Computed values

The etch step *Zn + *OH + HF(g) + HF(g) → *Zn-F + HF(g) + H2O(g) (HF turning OH into H2O, with a second HF as the proton's relay) on hydroxylated wurtzite ZnO(0001), with 5.6 bridging OH per nm² (1.08 nm² cell) was studied in HSE06-D3(BJ)//r2SCAN+rVV10 (remark: not checked against measurements; a higher saddle may lie on the way; the polar slab has an unscreened field; the saddle covers only a later part of the step), where its forward barrier from the starting geometry of the path equals 0.18 eV, its transition-state energy relative to the separated reactants equals -2.40 eV and its overall barrier height (greatest energy of any state above any preceding one, desorption steps included) equals 2.16 eV.
Within r2SCAN+rVV10, the reaction Hf-O + HBr → Hf-Br + H-O of one molecule with one Hf-O bond in non-crystalline Hf2Si2O5N2 (after reaction at a typical Hf–O bond with length 1.97 Å and Hf–O–Hf angle 132°, attacked Hf initially having 4 O and 2 N neighbors, leaving O having 2 Hf) (remark: a learned potential made the glass; other bonds change too; the molecule falls apart with no barrier; the attacked bond doesn't fully break) is found to have an atoms-in-molecules (AIM) charge on the Hf undergoing attack of 2.56 e, a Bader charge on the leaving O atom of -1.32 e, an atoms-in-molecules (AIM) net charge of the molecule's bromine of -0.59 e and an AIM charge on the hydrogen atom being transferred of 0.66 e.
Within HSE06-D3(BJ)//r2SCAN+rVV10 with a ωB97M-V cluster correction, the etch step (*N)2(*NH)SiF + HF(g) + HF(g) → (*N)(*NH)SiF2 + *NH + HF(g) (HF breaking the Si-N back bond (to *N), with a second HF as the proton's relay) on β-Si3N4(0001) slab capped with 6.0 OH/nm² and 6.0 NH/nm² (computational cell spanning 1.50 nm² in the surface plane) (remark: not checked against measurements; the surface is metastable, as it has a lower form) is found to have an E_coads (both molecules before reaction, negative when bound) of -1.00 eV.
Within G0W0@ωB97X-D3(BJ)//ωB97X-D3(BJ), gaseous BMe3(NCMe) (name: (acetonitrile)trimethylboron) (remark: not checked against measurements) is found to have an ionisation energy of occupied level 10, counted from the highest, degenerate levels grouped of 20.8 eV, an ionisation energy of occupied level 11, counted from the highest, degenerate levels grouped of 22.2 eV, an ionisation energy of occupied level 12, counted from the highest, degenerate levels grouped of 26.0 eV and an ionisation energy of occupied level 13, counted from the highest, degenerate levels grouped of 30.4 eV.
Within ωB97M-V//ωB97X-D3(BJ), gaseous YCl2(NiPr2) (name: dichloro(diisopropylamido)yttrium) is found to have a N 2p character of the orbital vacated on vertical ionization of 70 %, a H 1s character of the orbital vacated on vertical ionization of 10 %, a C 2p character of the orbital vacated on vertical ionization of 8 %, an Y 4d character of the orbital vacated on vertical ionization of 5 % and an rms radius of the hole orbital for vertical ionization of 1.6 angstrom.
N on O's site next to Ti on Zr's site in monoclinic ZrO2 (space group P21/c) (in its lowest form at each charge) was studied in HSE06 (remark: the supercell may bias an open shell's anisotropy; a charge isn't stable at this strain; not checked against measurements), where its (+3/+2) charge transition level above the VBM at +1.5% hydrostatic volume change equals 2.042 eV and its (+3/+2) charge transition level above the VBM at +2% biaxial strain in the (001) plane equals 2.100 eV.
Within HSE06 ΔSCF on r2SCAN+rVV10 geometries, a C atom (bonded to 3 H and Pt, and to Hf of the surface) of intact adsorbed Pt(MeCp)Me3 on clean (-111)-oriented monoclinic HfO2 surface (adsorbed at an areal density of 0.76/nm²) (remark: its lab check passed, but had no case like this) is found to have a C 1s BE (vs. E_vac of the adsorbate-free surface, one-point calibration to experiment) of 289.48 eV.
A complex of lithium incorporated on the gallium sublattice and zinc incorporated on the gallium sublattice in wurtzite GaN (space group P6_3mc, hexagonal) (total magnetic moment 1 μB for q = 0 and 2 μB for q = -1, metastable configuration at q = -1) was studied in HSE06 + one-dimensional multiphonon theory (remark: from an extrapolated curve; other routes probably dominate; such values missed their lab check badly, and real capture can be far faster), where its σp (direct multiphonon, 300 K, q = -1) equals 3.2e-24 cm², its σp (direct multiphonon, 450 K, q = -1) equals 7.2e-23 cm², its nonradiative hole capture coefficient at 300 K, direct multiphonon emission, for a centre initially in charge state -1 equals 3.2e-17 cm³/s and its apparent activation energy Eσ for hole capture at charge -1, from the cross-section near 300 K equals 0.17 eV.
Within harmonic transition-state theory on rev-vdW-DF2, the reaction MoCp2Cl2* → MoCpCl2* + (Cp)* on Mo(110) precovered with 1.7 (Cp) per nm² (1.75 nm² cell) (remark: this method missed its lab check on clean surfaces' barriers; an adsorbed state may be short-lived; the path may rise further; only an estimate, as no saddle converged; may be too fast, as any rise to the separated fragments isn't counted) is found to have a log10 of the forward rate constant in s⁻¹ at 200 °C of 7.5, a log10 of the forward rate constant in s⁻¹ at 300 °C of 8.3 and a log10 of the forward rate constant in s⁻¹ at 400 °C of 8.9.
layered hexagonal phase of Al0.67Sc0.33N containing zinc at 2.08% and titanium at 2.08% of the cation sites, constrained to stay flat (zero external stress, random alloy modelled by one Al30Sc16TiZnN48 SQS) was studied in HSE06 on r2SCAN+rVV10 geometries (remark: not checked against measurements), where its E_VBM − E_VBM(wurtzite), aligned at the anions equals 0.99 eV and its ΔEc relative to wurtzite (anion-aligned) equals -0.33 eV.
gaseous InMe2(nBu) (name: butyldimethylindium) was studied in G0W0@ωB97X-D3(BJ)//ωB97X-D3(BJ), where its ionisation energy of occupied level 1, counted from the highest, degenerate levels grouped equals 8.7 eV.
One impact of a neutral 50 eV Ar atom on pristine tungsten (110) surface (incident axis tilted 75° from the surface normal, two top-layer W atoms 1.79 and 1.24 Å off axis, slab T = 0 K, at the time step of largest force on the projectile) was studied in PBEsol on r2SCAN geometries (remark: not checked against measurements; one trajectory, not a mean), where its potential energy V (zero for the slab at rest with the projectile far away) equals 2.70 eV.
Within LDA, an SnS-type monolayer of Si2STe (Si and S above, Si and Te below) (in a form with the polar displacement along the diagonal, on its own relaxed lattice) (remark: not checked against measurements; the gap closes away from the polar form, so it's sensitive to the k-mesh; the gap closes, so it's sensitive to the k-mesh) is found to have an E − E_polar of 38.39 meV per 4-atom cell.
Rh on Al's site in Al4Sb3As (space group P-43m) (an ordered alloy) was studied in HSE06 (remark: spin-orbit coupling matters here, and is left out; less sure for a partly filled d or f shell; a lower state may be missing), where its (0/1+) CTL above the VBM equals 0.31 eV, its (0/1+) CTL below the CBM equals 1.11 eV, its (1-/0) CTL above the VBM equals 0.93 eV and its (1-/0) CTL below the CBM equals 0.50 eV.
Within PBEsol on HSE06 geometries, a complex of nitrogen incorporated on the oxygen sublattice and zinc incorporated on the gallium sublattice in beta-Ga2O3 (space group C2/m, monoclinic) (charge +2, spin 1, on the Ga site with 4 O at a mean 1.84 Å and the O site with 3 Ga at a mean 1.91 Å, about C1 symmetry) (remark: such values missed their lab check; the ground state is unsure; not corrected for spin contamination; values under 150 MHz may be the supercell's) is found to have a ZFS parameter D (spin-spin only) of 29446 MHz and a spin-spin ZFS parameter abs(ESS) of 149 MHz.
Ge (space group P6_3/mmc, hexagonal) (hexagonal-diamond structure, in tension along [0001], other stresses relaxed) was studied in r2SCAN, where its transverse strain along [2-1-10] at 1% tensile strain equals -0.1 %, its transverse strain along [2-1-10] at 2.5% tensile strain equals -0.2 %, its transverse strain along [2-1-10] at 5% tensile strain equals -0.4 %, its transverse strain along [2-1-10] at 7.5% tensile strain equals -0.6 %, its transverse strain along [2-1-10] at 10% tensile strain equals -0.7 % and its transverse strain along [2-1-10] at 12.5% tensile strain equals -0.8 %.
one H2O molecule on free-standing graphene with a 16-atom hole (four rings, fused as in pyrene) whose 10 rim atoms each carry one F (in its physisorption well) was studied in rev-vdW-DF2 on r2SCAN+rVV10 geometries (remark: the spin state depends on the k-mesh), where its total spin magnetic moment equals 0.00 μ_B.
Fluorine incorporated on the oxygen sublattice in sinoite (Si2N2O) (total magnetic moment 1 μB for q = 0 and 0 μB for q = -1, metastable configuration at q = -1) was studied in HSE06 + one-dimensional multiphonon theory (remark: one charge is never the lowest (negative U); such values missed their lab check badly, and real capture can be far faster), where its electron trapping cross-section at 300 K, direct multiphonon mechanism, trap charge 0 before capture equals 1.2e-14 cm², its electron trapping cross-section at 150 K, direct multiphonon mechanism, trap charge 0 before capture equals 1.3e-14 cm², its electron trapping cross-section at 450 K, direct multiphonon mechanism, trap charge 0 before capture equals 1.3e-14 cm², its Cn (300 K, direct multiphonon capture, defect charge q = 0 before capture) equals 2.1e-07 cm³/s and its local Arrhenius activation energy of the electron-capture cross-section σn at about 300 K, trap charge 0 before capture equals 0.00 eV.
a single Zr adatom on bare β-Mo2N(001) was studied in rev-vdW-DF2, where its nearest-neighbor N distance at the lowest-energy site equals 2.03 angstrom, its adsorption height at the most stable site, measured from the clean surface's topmost atom equals 1.65 angstrom, its net atomic charge from Bader analysis at the most stable site equals 0.84 e and its unsigned Hirshfeld spin moment of the adatom in its ground-state adsorption site equals 0.00 μ_B.
the SiBrI3(a) → SiI3(a) + Br(a) step on the C49-TiSi2(021) slab terminated by Si (bulk cell with a < c < b) was studied in harmonic transition-state theory on r2SCAN+rVV10//rev-vdW-DF2 (remark: the same calculation in rev-vdW-DF2 missed its lab check on barriers; the surface itself rearranges; an adsorbate has partly split; a lower path, on which other bonds change too, may exist; further bonds break past the saddle), where its log10 kb (s⁻¹ per site, unit coverages) at 300 °C equals -7.7.
The ligand transfer F* + AlH(CH3)2 → H* + AlF(CH3)2, which hands H to a top Ga atom (originally bonded to 5 F) on GaF3(01-12) (5-fold-coordinated site) (simulation cell with a 2.01 nm² cross-section parallel to the surface) was studied in HSE06-D3(BJ)//r2SCAN+rVV10 (remark: r2SCAN+rVV10 missed its lab check on barriers; a barrierless path may exist; a higher saddle may lie on the way; a lower path may exist; the saddle covers only a later part of the step; the saddle covers only part of the step; the saddle may be that of another motion), where its barrier for the reverse step, starting from the adsorbed products equals 0.40 eV.
the reaction Rh(CH2CHCH2)(CO)2* → Rh(CO)2* + CH2CHCH2* on Rh(211) precovered with 1.9 CH2CHCH2 per nm² (1.07 nm² cell) was studied in rev-vdW-DF2 (remark: this method missed its lab check on clean surfaces' barriers; the layer rearranges into a higher form than its reference, and a lower one may exist), where its activation energy from the adsorbed reactant equals 0.08 eV and its transition-state energy relative to the gas-phase reactant equals -3.47 eV.
An ordered monolayer of the carboxylic acid C12H25NO2 (R-COOH → RCOO* + ½ H2, R = 11-aminoundecyl) on pristine (111) facet of Ir was studied in optB88-vdW on rev-vdW-DF2 geometries (remark: this kind of calculation missed its lab check), where its packing density with the lowest energy per molecule among 3.93, 4.49 and 5.24 equals 4.49 molecules/nm².
Within HSE06 on r2SCAN geometries, an O atom (bonded to 1 In and 3 Zn at 1.86 to 2.09 Å) in amorphous In-Zn-O with In:Zn = 1:1 (sample 6, generated by quenching, no defect introduced) (remark: such values missed their lab check; a learned potential made the glass) is found to have a ¹⁷O NMR quadrupolar coupling parameter C_Q of 1.45 MHz.
An O atom (bonded to 3 Ga at 1.81 to 2.05 Å) in In-Ga-Zn oxide (amorphous, 1:4:1 metal atomic ratio) (sample 6, generated by quenching, no defect introduced) was studied in r2SCAN (remark: such values missed their lab check; a learned potential made the glass), where its ¹⁷O NMR quadrupolar coupling parameter C_Q equals 5.57 MHz and its EFG asymmetry parameter η equals 0.34.
Within ωB97M-V//ωB97X-D3(BJ), the reaction of Rh(CH2CHCH2)(CO)2 with PH3 to form Rh(PH2)(CO)2 and CH3CHCH2 in the gas phase is found to have an Eckart tunneling coefficient of the highest-lying transition state at 100 °C of 1.5, an Eckart tunneling coefficient of the highest-lying transition state at 200 °C of 1.3, an Eckart tunneling coefficient of the highest-lying transition state at 300 °C of 1.2 and an Eckart tunneling coefficient of the highest-lying transition state at 400 °C of 1.1.
Within DD-PBE0 on r2SCAN geometries, interstitially incorporated W in amorphous Ta3N5 (charge state +2, EF at midgap, averaged over the lowest-energy site of each cell) (remark: not checked against measurements; a learned potential made the glass; charge or spin leaves the guest in some cells; the glass settled further in some cells) is found to have a solution energy referenced to the isolated W atom of -10.79 eV.
Within r2SCAN, a complex of magnesium incorporated on the gallium sublattice and silicon incorporated on the gallium sublattice in 3C-GaP (q = 0) is found to have an atoms-in-molecules (AIM) charge of one phosphorus atom 1.4 Å from the defect's center of -1.30 e, a mean Bader charge per atom for 2 P atoms lying 3.0 Å from the defect center of -1.03 e, a mean Bader charge per atom for 2 P atoms lying 3.1 Å from the defect center of -1.04 e, a mean Bader charge per atom for 4 Ga atoms lying 3.3 Å from the defect center of 0.80 e, an atoms-in-molecules (AIM) charge of one phosphorus atom 4.0 Å from the defect's center of -1.04 e and an atoms-in-molecules (AIM) charge of one phosphorus atom 4.2 Å from the defect's center of -1.05 e.
Within DD-PBE0 on HSE06 geometries, a complex of boron incorporated on the carbon sublattice and chlorine incorporated on the carbon sublattice in 4H-SiC (space group P6_3mc, hexagonal) (4H polytype, charge -1, spin 1/2, on the hexagonal site of C and the quasi-cubic site of C, about C1 symmetry, nucleus: B with 4 Si at 1.86 to 1.93 Å, part of the defect, 5.34 Å from the atom with the most spin) is found to have a ¹¹B isotropic HFCC of 0.01 MHz, a ¹¹B anisotropic hyperfine constant b (A∥ = a + 2b) of 0.22 MHz, a ¹¹B quadrupolar coupling constant CQ of -0.38 MHz and an atomic spin population (Voronoi partitioning) of 0.002 electrons.
Within r2SCAN on r2SCAN+rVV10 geometries, an N atom (in a molecule with no bond to the surface; bonded to 2 H and Si; accepting an H bond from O, donating an H bond to O) of intact adsorbed SiMe3(NH2) on low-cristobalite SiO2 (101) facet terminated by single silanols at 4.9/nm² (adsorbed at an areal density of 0.61/nm²) is found to have a ground-state q_Bader(N) of -1.58 e, a QTAIM charge of N in the presence of the core hole, including the hole's charge of -1.37 e and a Bader electrons gained by the adsorbate upon core-hole creation (overestimates the charge transfer) of 0.13.
A complex of germanium incorporated on the lanthanum sublattice and yttrium incorporated on the lanthanum sublattice in A-type La2O3 (charge 0, spin 1/2, about Cs symmetry, nucleus: O with 1 Ge at 1.92 Å, 2 La at 2.47 Å and 1 Y at 2.51 Å, 1.92 Å from the atom with the most spin) was studied in r2SCAN on HSE06 geometries (remark: this charge is never the stable one; in a test radical the isotropic part was over 25% off the all-electron value), where its isotropic hyperfine parameter a for ¹⁷O equals -103 MHz and its axial component of the ¹⁷O hyperfine tensor, (A∥ − A_iso)/2 equals -20.7 MHz.
The ligand transfer F* + B(CH3)3 → CH3* + BF(CH3)2, which hands CH3 to a top Al atom (originally bonded to 5 F) on α-AlF3(01-12) at its fivefold-coordinated site (simulation cell with a 1.92 nm² cross-section parallel to the surface) was studied in rev-vdW-DF2//r2SCAN+rVV10 (remark: r2SCAN+rVV10 missed its lab check on barriers), where its E(TS) − E(adsorbed state) equals 0.66 eV, its transition-state energy relative to the separated reactants equals 0.11 eV, its barrier for the reverse step, starting from the adsorbed products equals 0.11 eV and its overall barrier height with desorption, max(Ej − Ei) for state j after state i equals 1.71 eV.